Calculated properties

| crystal | space group | system | theory | remark | result | lab value |
|---|---|---|---|---|---|---|
| B2 AlPd | Pm-3m, No. 221 | neutral palladium-on-aluminum antisite (Pd_Al), Al-rich case, periodic cell with 32 atoms | AM05 | doubtful: it includes the strain energy of another functional's geometry | ΔE_f 2.5 eV | - |
| Hf2CoNiPt2Si4 | Cm, No. 8 | - | DFT-PBE | - | average DOS within approximately ±0.4 eV of the Fermi level 0.562 states/eV per atom | - |
| Pb4SnSe5 | C2/m, No. 12 | indium-for-lead substitution (In_Pb) (site 1 of 2), 1-in-12 replacement | DFT-PBEsol | - | substitutional energy 0.4 eV | - |
| Zn2InGaAl2O8 | C2/m | - | PBE+D3(BJ) | doubtful: it includes the strain energy of another functional's geometry | ΔE_f -2.1 eV per atom | - |
| SbOBr | P4/nmm, No. 129 | 2D slab, number of layers: 1 | hybrid DFT (HSE06) | - | EA 4.8 eV | - |
| EuVSe4 | I41/amd, No. 141 | - | DFT-PBEsol | - | maximum local spin moment 6.348 μB | - |
| SnMoO5 | P21/m | sheet, 2 layers | rev-vdW-DF2 | - | EA 6.1 eV | - |
| Al2O3(11-20) surface | R3m, No. 160 | 9.0 Å slab | rigid-ion Morse (force field) | - | surface energy γ 2.5 J m⁻² | Al2O3 (phase not stated): mean surface energy 0.905 J/m² (polycrystal) |
| FeCoTe2 | Imm2 | (100) surface, 7.9 Å film | DFT-PBEsol | - | work function Φ 4.6 eV | - |
| GaAl2Sb3 | - | film, in (11-20) orientation,, t_film ≈ 9 Å, surface ∥ parent {110}_cubic | DFT-PBE | - | ionization potential 4.7 eV | - |
| Al3GaTeSe3 | Cm, No. 8 | - | r2SCAN+rVV10 | doubtful: it includes the strain energy of another functional's geometry | ΔE_f -0.7 eV per atom | - |
| NbSnS4 | P2/m, No. 10 | neutral tin-on-sulfur antisite (Sn_S) (next to 2 Nb and 1 Sn), 24 atoms per supercell, pure elements as reference | optB88-vdW | - | ΔE_f 0.5 eV | - |
| In4AsPSb2 | Pm, No. 6 | - | PET-OMat-S+D3(BJ) (machine-learned potential) | - | aggregate compressional wave velocity V_P 3.818 km/s; speed of sound (shear waves, polycrystal) 2.079 km/s; elastic Debye temperature θ_D 220.2 K | - |
| Ti4AlSi3 | Pm, No. 6 | - | SevenNet-0 (machine-learned potential) | - | ΔE_f -0.7 eV per atom | - |
| CdZnO2 | Cm | neutral Zn vacancy (site 3 of 3), 36-atom cell | DFT-PBE | doubtful: the moment doesn't fit the electron count, so bands are partly filled on this k-mesh | theoretical widest DOS gap near the Fermi level E_F 0.283 eV; theoretical highest occupied to lowest unoccupied eigenvalue gap 0.000 eV | - |
| Si-I(001) surface | - | H-terminated 4.1 Å slab | SCAN | doubtful: it includes the strain energy of another functional's geometry | excess energy per unit surface area vs. the bulk and free H2 molecules 0.437 J m⁻² | - |
| orthorhombic RuB2(100) surface | - | 4.3 Å slab | PW91 | - | work function Φ 4.9 eV | - |
| InAlN2 | P3m1, No. 156 | cadmium-for-indium substitution (Cd_In) (site 3 of 3), 11.1% Cd doping | DFT-PBEsol | doubtful | total magnetic moment per cell 0.247 μB; maximum local spin moment 0.033 μB | - |
| LuAl3 | P63/mmc, No. 194 | - | DFT (r2SCAN) | - | volume per atom 18 Å³ per atom | - |
| HgBa2CuO4 | P4/mmm, No. 123 | gold-for-copper substitution (Au_Cu), 1-in-4 replacement | DFT-PBE | - | average DOS within approximately ±0.4 eV of the Fermi level 0.090 states/eV per atom | - |
| LaSbO4(010) surface | Pbcn, No. 60 | 12.9 Å slab | PBE+D3 | - | EA 2.8 eV | - |
| WCuAl4 | Cmme, No. 67 | - | DFT-PBEsol | - | average DOS within approximately ±0.4 eV of the Fermi level 0.453 states/eV per atom | - |
| Ta6GeSi | Pm-3, No. 200 | indium-for-silicon substitution (In_Si), 1-in-4 replacement | DFT (r2SCAN) | - | average DOS within approximately ±0.4 eV of the Fermi level 0.837 states/eV per atom | - |
| InBiTaSbO8 | Cm, No. 8 | - | SevenNet-0+D3(BJ) (machine-learned potential) | - | ΔE_f -1.9 eV per atom | - |
| CdBe4S3Se2 | Cm, No. 8 | neutral oxygen in an interstitial position (O_i), simulation box of 30 atoms | HSE06@PBE | - | theoretical widest DOS gap near the Fermi level E_F 2.676 eV; theoretical highest occupied to lowest unoccupied eigenvalue gap 2.676 eV | - |
| Ru2Al3 | I4/mmm, No. 139 | neutral aluminum-site vacancy (V_Al) (next to 9 Al and 5 Ru), simulation box of 45 atoms | LAK | - | average DOS within approximately ±0.4 eV of the Fermi level 0.321 states/eV per atom | - |
| ZnS | R3m | (11-20) surface, 5.8 Å film | PBEsol+D3(BJ) | doubtful: it includes the strain energy of another functional's geometry | surface energy γ 0.9 J m⁻² | - |
| PdTaNbS6 | Cm | - | PBE+D3(BJ) | - | average interlayer spacing 5.688 Å | - |
| CsICl2(11-20) surface | R-3m, No. 166 | 9.0 Å slab | PBE+D3(BJ) | - | EA 3.7 eV | - |
| GeSb2S4 | R3m, No. 160 | lithium-for-germanium substitution (Li_Ge), 1-in-4 replacement | DFT (LDA) | - | theoretical highest occupied to lowest unoccupied eigenvalue gap 0.000 eV | - |
| Ga2Al2As3Sb | Pmm2 | Se substituting for Sb, 1 in 4 | DFT-PBEsol | - | lattice parameter a 4.093 Å; lattice constant b 8.149 Å; c lattice constant 5.792 Å; mean distance between the dopant and its 4 nearest neighbours 2.569 Å; relative change in mean atomic volume -0.430 % | - |
| Pd2GeSi(100) surface | Pmma, No. 51 | 7.3 Å slab | DFT-PBE | - | work function Φ 4.7 eV | - |